1. AlCuIrZr (F-43m): GGA-PBEsol power reflection coefficient at 589 nm 49.84 %, refractive index at 589 nm 3.881, optical constant k at λ = 589 nm 2.670, refractive index at 193 nm 1.659, optical constant k at λ = 193 nm 2.487
2. S<sub>2</sub>Zr (P6<sub>3</sub>mc), +1% (0001) biaxial strain: r2SCAN+D3(BJ) effective mass of electrons 0.74 m₀
3. Mg<sub>3</sub>N<sub>2</sub>OZn (P4/mmm): TM formation enthalpy -1.15 eV/atom
4. Mn<sub>8</sub>N (Fm-3m): HSE (remark: doubtful) net magnetization 0.79 μ_B/atom
5. Al<sub>2</sub>Mg<sub>4</sub>Y<sub>3</sub> (C2/m): optPBE-vdW calculated energy gap 0.00 eV
6. Sc<sub>2</sub>Te<sub>3</sub> (Fddd), shear strain of +2.4% between the [100] and [001] directions: HSE average distance from each atom to its closest neighbor 2.894 angstrom, shortest Te–neighbor distance in the first coordination shell 2.886 angstrom, maximum first-shell bond length around tellurium 2.984 angstrom
7. wurtzite CdTe: PET-MAD-S 1.6 (machine-learned potential) Hill shear modulus 13.28 GPa, Hill Young's modulus E<sub>H</sub> 35.68 GPa, elastic constant C<sub>11</sub> 57.19 GPa, elastic constant C<sub>12</sub> 30.60 GPa, elastic constant C<sub>13</sub> 25.37 GPa, elastic constant C<sub>33</sub> 64.83 GPa; vs measured: CdTe (F-43m): shear modulus = 14.2 GPa, Young's modulus = 38.4 GPa
8. SrSnO3 (Imma), -2% biaxial strain in the (100) plane: mBJ reciprocal of the direction-averaged inverse hole effective mass 1.832 m₀
9. AlNbO<sub>6</sub>Sr<sub>2</sub> (Fm-3m), -3% (001) biaxial strain: r²SCAN (remark: doubtful) reciprocal of the direction-averaged inverse hole effective mass 1.168 m₀
10. Al<sub>2</sub>InSb<sub>3</sub> (Imm2): MACE-MPA-0 (machine-learned potential) mean atomic volume 31.8 Å^3/atom
11. CCrHf<sub>4</sub>N<sub>4</sub> (I4mm): r²SCAN density of states N(E) averaged over approximately E<sub>F</sub> ± 0.2 eV 0.250 states/eV per atom, spin polarization near the Fermi level 10.16 %, maximum spin magnetic moment on a single atom 3.102 μ_B
12. Fe<sub>7</sub>TiZr (Cm): r²SCAN (remark: doubtful) net magnetization 1.57 μ_B/atom
13. OS<sub>3</sub>Sc<sub>2</sub>Sr (Cmc2<sub>1</sub>), (001) biaxial strain, ε<sub>∥</sub> = +2.25%, ε<sub>⊥</sub> = 0: HSE average distance from each atom to its closest neighbor 2.400 angstrom, shortest Sr–neighbor distance in the first coordination shell 2.868 angstrom, maximum first-shell bond length around strontium 3.415 angstrom
14. Lu3In3Se2S4 (P1): PBE0 calculated minimum vertical band gap 2.042 eV
15. Mg3PbZn2S6 (P1), on the lattice of Mg3HgZn2S6: GGA-PBEsol (remark: doubtful) effective mass of electrons 0.55 m₀
16. Cu<sub>3</sub>Hf<sub>2</sub>Ni<sub>3</sub> (R32): MACE-MPA-0 (machine-learned potential) (remark: without LO-TO splitting) maximum zone-center phonon frequency (no LO-TO splitting) 266 1/cm
17. Fe2 N1 Ni1 Pt1 (P4/mmm, #123), pressure: 10 GPa: rVV10 mean atomic volume 11.1 Å^3/atom
18. Mo<sub>3</sub>Te<sub>8</sub>V (Imm2): r2SCAN+rVV10 density of states N(E) averaged over approximately E<sub>F</sub> ± 0.4 eV 0.364 states/eV per atom
19. Al<sub>6</sub>Si<sub>5</sub> (R-3c): HSE calculated minimum vertical band gap 1.408 eV, reciprocal of the direction-averaged inverse hole effective mass 0.350 m₀
20. P<sub>3</sub>SSc<sub>4</sub> (Cmmm), -1.6% (100) biaxial strain: vdW-DF-C09 calculated energy gap 0.00 eV
21. ordered Sc<sub>2</sub>S<sub>1.5</sub>Te<sub>1.5</sub> (Cm): DFT-LDA (remark: doubtful: the gap is so narrow that the bands may be inverted) effective mass of electrons 0.52 m₀
22. CuNb<sub>16</sub>Pt (Cmmm), +0.8% (010) biaxial strain: HSE mean atomic volume 17.4 Å^3/atom
23. thiourea (CH4N2S) phase VI (Pnma), at 1 GPa: r2SCAN+D3(BJ)-ATM reciprocal of the direction-averaged inverse hole effective mass 1.893 m₀
24. Co<sub>4</sub>In<sub>3</sub>Zn (P4/mmm): r²SCAN crystal density 9.667 g/cm³, average distance from each atom to its closest neighbor 2.602 angstrom, a-axis lattice constant 3.038 angstrom, lattice constant c 12.01 angstrom, average In-site bond length (8 nearest neighbors) 2.658 angstrom